DFT results

1. O_i in a-InGaZnO4 (quench rate 270 K/ps), at a site where it rests at charge 0 as a peroxide ion, with O bonded to In at 2.18 Å, In at 2.21 Å, and O bonded to In at 2.11 Å: DD-PBE0 (remark: a learned potential made the glass; not checked against measurements, and a related check on crystals missed; a single hole may be bound too weakly; one site in one model) effective correlation energy U -1.24 eV
2. near-interfacial O_i defect in a heterostructure of a-Al2O3 on bixbyite In2O3(001), 1.9 Å into the amorphous Al2O3 from interface 2, bonded to 2 Al + 1 In at charge +2, bonded to 4 Al at charge -2: HISS (remark: one site in one model; the defect moves or rebonds away from this site; its depth differs with its charge; a lower state of another sort isn't counted; the same calculation in HSE06 missed its lab check) effective correlation energy U_eff at charge state +1 0.72 eV
3. Ga dangling bond backed by two As atoms and one O atom near the Al2O3 interface with the cation-terminated (001) face of In0.5Ga0.5As, 0.4 Å into the In0.5Ga0.5As from interface 1, the upper cation-terminated (001) face of In0.5Ga0.5As against Al2O3: HISS (remark: one site in one model; the same calculation in HSE06 failed its lab check on Si and SiC) effective correlation energy U_eff at charge state 0 0.17 eV
4. +2 charged peroxide defect (self-trapped holes) in amorphous indium gallium zinc oxide (In:Ga:Zn = 3:2:1), on atoms within a few Å of an O site at the top of the valence band, originally bonded to Zn at 1.90 Å, In at 2.08 Å, In at 2.10 Å: r2SCAN (remark: a learned potential made the glass; not checked against measurements, and a related check on crystals missed; a single hole may be bound too weakly; one site in one model) effective correlation energy U -0.23 eV
5. oxygen vacancy near the a-Al2O3/a-InGaZn4O7 interface, 1.4 Å into the amorphous InGaZn4O7 from interface 2, at a site bonded to 2 In + 2 Zn: r2SCAN (remark: one site in one model; not converged with the cell's size; a lower structure may be missing; the same calculation in HSE06 missed its lab check) effective correlation energy U_eff at charge state +1 -0.58 eV
6. near-interface Si vacancy in SiO2/Si0.75Ge0.25(001) with the Si0.75Ge0.25 strained to match Si, 4.8 Å into the Si0.75Ge0.25 from interface 2, at a site bonded to 1 Ge + 3 Si: HISS (remark: one site in one model; a nearby site is lower; a lower state of another sort isn't counted; the same calculation in HSE06 missed its lab check) effective correlation energy U_eff at charge state 0 0.58 eV
7. O_i defect in amorphous In-Ga-Zn oxide, cation ratio In:Ga:Zn = 1:3:2, at a site where it rests at charge 0 as a peroxide ion, with O bonded to Ga at 1.96 Å, Zn at 2.13 Å, and O bonded to Ga at 1.94 Å, Ga at 2.19 Å: HISS (remark: a learned potential made the glass; not checked against measurements, and a related check on crystals missed; a single hole may be bound too weakly; one site in one model) effective correlation energy U -1.49 eV
8. interstitial O2 molecule in a-InZnO with In:Zn = 1:2, at a site beside a void where it rests at charge 0 as a triplet O2 molecule, with O bonded to In at 2.52 Å, In at 2.55 Å, and O bonded to Zn at 2.49 Å: r2SCAN (remark: a learned potential made the glass; not checked against measurements, and a related check on crystals missed; one site in one model; includes a lasting rearrangement of the glass) effective correlation energy U 0.05 eV
9. interstitial O in amorphous In-Ga-Zn oxide (In:Ga:Zn = 4:2:3), at a site where it rests at charge 0 as a peroxide ion, with O bonded to Ga at 1.89 Å, Zn at 2.09 Å, and O bonded to Ga at 2.05 Å, Zn at 2.25 Å, In at 2.40 Å: HISS (remark: a learned potential made the glass; not checked against measurements, and a related check on crystals missed; a single hole may be bound too weakly; one site in one model) effective correlation energy U -1.70 eV
10. an N vacancy near the interface of Al2O3 on GaN(0001), 6.1 Å into the GaN from interface 2, the N face, (000-1), of GaN against Al2O3, at a site bonded to 4 Ga: TASK (remark: one site in one model; not converged with the cell's size; the same calculation in HSE06 missed its lab check) effective correlation energy U_eff at charge state +2 -0.37 eV
11. oxygen vacancy near the interface of silicon (001) with Al2O3, 5.4 Å into the amorphous Al2O3 from interface 1, the upper (001) face of Si against Al2O3, at a site bonded to 4 Al: TASK (remark: one site in one model; not converged with the cell's size; a lower structure may be missing; the same calculation in HSE06 missed its lab check) effective correlation energy U_eff at charge state +1 -0.57 eV
12. C vacancy near the interface of SiO2 on 4H-SiC(11-20), 0.8 Å into the 4H-SiC from interface 2, at a site bonded to 1 O + 3 Si: HISS (remark: one site in one model; not converged with the cell's size; a charge may be bound only by the small cell; an unsure charge correction; the same calculation in HSE06 missed its lab check) effective correlation energy U_eff at charge state -3 2.50 eV
13. N_O in amorphous In-Ga oxide (In:Ga = 2:1), at an O site originally bonded to Ga at 1.90 Å, In at 2.14 Å, In at 2.20 Å, In at 2.43 Å: HSE06 (remark: a learned potential made the glass; not checked against measurements, and a related check on crystals missed; a single hole may be bound too weakly; one site in one model) effective correlation energy U -0.25 eV
14. an O vacancy near the interface of amorphous Al2O3 on amorphous InGaZnO4, 2.5 Å into the amorphous InGaZnO4 from interface 2, at a site bonded to 1 Ga + 2 In + 1 Zn: HSE06 (remark: one site in one model; a nearby site is lower; a lower state of another sort isn't counted; not converged with the cell's size; a lower structure may be missing; this method missed its lab check) effective correlation energy U_eff at charge state +1 -2.02 eV
15. an N vacancy near the interface of Si3N4 on the polar faces of GaN, 4.0 Å into the amorphous Si3N4 from interface 2, the N face, (000-1), of GaN against Si3N4, at a site bonded to 3 Si: TASK (remark: one site in one model; the defect moves or rebonds away from this site; the same calculation in HSE06 missed its lab check) effective correlation energy U_eff at charge state 0 -1.41 eV
16. self-trapped holes (a peroxide at charge +2) in amorphous In-Ga-Zn oxide (In:Ga:Zn = 3:1:1), on atoms within a few Å of an O site at the top of the valence band, originally bonded to Zn at 1.93 Å, In at 2.15 Å, In at 2.22 Å, In at 2.26 Å: r2SCAN (remark: a learned potential made the glass; not checked against measurements, and a related check on crystals missed; a single hole may be bound too weakly; one site in one model; includes a lasting rearrangement of the glass; the holes would rather be in the valence band) effective correlation energy U -0.10 eV